First-principles data

In experiments on PtO2 (P-3m1), the density is 10.2 g/cm³.
Task: estimate the r²SCAN result for PtO2 (platinum oxide) (space group Fd-3m, No. 227).
Answer: density 9.02 g/cm³ and cohesive energy 4.34 eV/atom

Task: estimate the strained cells' stresses (r2SCAN) result for intermetallic Ba4Zn4Sn19 (space group I-43m, No. 217) (temperature: 600, bands: hse06, carriers: holes, doping: 19).
Answer: longitudinal modulus, as AMSET was given it 76 GPa

Q: What does r2SCAN+U, Reuss's bound at 300 K give for double perovskite La2MnTiO6?
A: The Reuss bulk modulus at 300 K by r2SCAN+U is 152.3 GPa.

Task: estimate the HSE result for Y5Bi2O6F9 (space group Cmc21, No. 36).
Answer: theoretical band gap 4.57 eV